We ran ωB97M-V/SMD//B3LYP-D4 on the aqueous cleavage of the Si-Si bond of SiH(OSiH3)(SiH3)-SiH3 (a cluster model of silicon's native oxide) by acid hydrolysis with H3O⁺ (3 further explicit waters, etchant at 1 mol/L, direct path with no adduct) (remark: this method missed its lab check; probably too high, as the hydronium must stay beside the bond) and found that its Gibbs energy of the reactant complex relative to the separated reactants (25 °C) is 42.3 kJ/mol, its Gibbs energy of the transition state relative to the separated reactants (Si-O forms, Si-Si breaks and 2 H transfers, 25 °C) is 163.1 kJ/mol and its Gibbs energy of the product complex relative to the separated reactants (25 °C) is -51.8 kJ/mol.
When rhombohedrally stacked bilayer WSi2N4 (AbBcBbA–BcCaCcB) (at +2% biaxial strain, sites lettered from the bottom, anions in capitals) is calculated with rev-vdW-DF2 (remark: not checked against measurements), the valence band maximum relative to the vacuum above is -4.989 eV and the conduction band minimum relative to the vacuum above is -3.577 eV.
When MoF6 on Si-terminated Mo3Si(110) with 14.8 H atoms per nm² preadsorbed (1.35 nm² cell) is calculated with optB88-vdW//rev-vdW-DF2 (remark: the same calculation in rev-vdW-DF2 missed its lab check on clean surfaces), the adsorption energy (negative if bound) is -2.08 eV and the change in adsorption energy from the clean surface (positive if weaker) is 0.14 eV.
We ran DFT (r2SCAN) on Nb replacing Hf paired with Sc replacing Hf (NbHf–ScHf) in m-HfO2 (charge 0) and found that its Bader charge of O (one atom 3.0 Å from the defect's centre) is -1.32 e, its Bader charge of Hf (one atom 3.1 Å from the defect's centre) is 2.65 e, its Bader charge of O (one atom 3.2 Å from the defect's centre) is -1.31 e, its Bader charge of O (one atom 3.6 Å from the defect's centre) is -1.31 e, its Bader charge of O (one atom 3.8 Å from the defect's centre) is -1.35 e and its Bader charge of O (one atom 4.0 Å from the defect's centre) is -1.35 e.
When an O atom (bonded to 4 In; 3.92 Å from the defect) at an O vacancy with one H 2.8 Å away (charge -1; as H on metal; the missing O was bonded to 2 In and 1 Zn; the metals nearest to the vacant site are In at 1.8 Å, Zn at 1.9 Å, In at 2.5 Å, Zn at 2.7 Å and In at 3.6 Å) in amorphous In-Zn-O with In:Zn = 5:1 is calculated with LAK on r2SCAN geometries (remark: such values missed their lab check; a learned potential made the glass; it may ionize in a larger cell; metals trap two of the electrons, and in HSE06 such forms are almost never as stable as charge +1), the quadrupole coupling C_Q of ¹⁷O is -4.21 MHz.
We ran r2SCAN+rVV10//rev-vdW-DF2 on the reaction Ru(acac)3* → Ru(acac)2* + acac* on Al/Ru-terminated RuAl(110) (acac: acetylacetonate) (remark: the same calculation in rev-vdW-DF2 missed its lab check; the slab's lower magnetic state isn't used) and found that its activation barrier from the adsorbed reactant is 0.37 eV and its energy of the transition state relative to the gas-phase reactant is -4.04 eV.
When Mg replacing Si paired with P replacing C (MgSi–PC) in 4H-SiC (4H polytype, charge 0, Cs but nearly C3v symmetry, local vibrational mode: the 2nd highest of 4, in a phonon gap) is calculated with DFT (r2SCAN) (remark: its lab check passed, but had no case like this), the isotope shift of the harmonic wavenumber (²⁶Mg in place of ²⁴Mg at the defect's Mg) is -3.4 cm-1.
When N_O near the a-Al2O3/a-InGaZn4O7 interface (0.3 Å into the amorphous Al2O3 from interface 1, at a site bonded to 1 Al + 1 Ga + 2 Zn) is calculated with hybrid DFT (HSE06) (remark: one site in one model; a metastable level; includes a wider rearrangement of the stack; not converged with the cell's size; this method missed its lab check; includes rebonding), the mass-weighted displacement ΔQ between the charge states (+1/0) is 19.4 amu^½ Å.
When a HfSe2-supported HfSSe layer (S-Hf-Se bottom to top) in AbC BcA registry (sites lettered from the bottom, anions in capitals, strained to a common lattice) is calculated with optB86b-vdW (remark: not checked against measurements), the computed band gap is 0.28 eV.
When a C dangling bond back-bonded to three Si atoms near the interface of SiO2 on the polar faces of 4H-SiC (model 3) (0.7 Å into the 4H-SiC from interface 2, the C face, (000-1), of 4H-SiC against SiO2, total charge 0, reaction: C• + H2 → C-H + H) is calculated with HISS + transition-state theory with a kT/h prefactor (remark: one path at one site in one model; the same calculation in HSE06 missed its lab check), the log10 of the zero-point-corrected forward rate per second (at 125 °C) is 9.6, the log10 of the zero-point-corrected forward rate per second (at 400 °C) is 11.2, the log10 of the zero-point-corrected reverse rate per second (at 125 °C) is 9.8 and the log10 of the zero-point-corrected reverse rate per second (at 400 °C) is 11.3.
We ran DD-PBE0 on HSE06 geometries on Hf on Al's site next to Hf on Al's site in theta-Al2O3 (C2/m) (charge +1, spin 1/2, on the Al site with 6 O at a mean 1.93 Å and the Al site with 6 O at a mean 1.93 Å, about Cs symmetry, nucleus: Al with 6 O at 1.83 to 2.05 Å, 3.15 Å from the atom with the most spin) and found that its quadrupole coupling eQVzz/h of ²⁷Al is 5.29 MHz and its net spin on the atom (in its Voronoi cell) is 0.002 electrons.
We ran PBEsol on r2SCAN geometries on one impact of a neutral 50 eV Ar atom on Si(100)-(2×1):Cl with one Cl per dimer Si atom (incident at 30° from the normal, on a line that passes 1.19 Å from Cl 1.9 Å above the top and 1.03 Å from Si 1.2 Å below the top, slab at 0 K) (remark: not checked against measurements; one trajectory, not a mean) and found that its lasting energy change (of the relaxed slab and whatever left it, at rest, over the untouched slab and the free projectile) is 6.46 eV.
When hexagonal WC (P-6m2) (WC-type structure, in tension along [2-1-13], other stresses relaxed) is calculated with DFT (r2SCAN) (remark: past the first instability in r2SCAN), the distance between the W-C neighbours that the load stretches most (at 15% tensile strain) is 2.484 Å, the distance between the W-C neighbours that the load stretches most (at 17.5% tensile strain) is 2.535 Å and the distance between the W-C neighbours that the load stretches most (at 20% tensile strain) is 2.587 Å.
We ran r2SCAN on r2SCAN+rVV10 geometries on the reaction In-O + H2S → In-SH + H-O of one molecule with one In-O bond in a-In2O3 (at one 2.12 Å bond picked for a low transition state, with the attacked In bonded to 6 O, and the leaving O to 3 In at angles of 93° and 102° to the bond) (remark: the same calculation in r2SCAN+rVV10 missed its lab check on reaction energies; a learned potential made the glass; other bonds change too; the search is unsure in glasses with a metal; the molecule falls apart with no barrier) and found that its reaction energy (from the free gas and the empty glass, negative if favourable) is 1.38 eV.
When polar orthorhombic ZrO2 (space group Pca2_1) with 3.12% of the cations replaced by Mg and 3.12% by W (stress-free, one quasi-random Zr30MgWO64 cell, uniform polarization reversal through the tetragonal structure) is calculated with r2SCAN+rVV10 (remark: not checked against measurements), the switching barrier is 37.6 meV per formula unit, the energy of the reversed state relative to the start, with the dopants left in place is -1.3 meV per formula unit and the spontaneous polarization (half the charge switched along c) is 52.9 μC/cm².
When C replacing S paired with C replacing S (CS–CS) in 2H-WS2 (P6_3/mmc) (2H polytype, at the measured lattice, charge 0, D3h symmetry) is calculated with hybrid DFT (HSE06), the bond length C-C (at the defect) is 1.760 Å.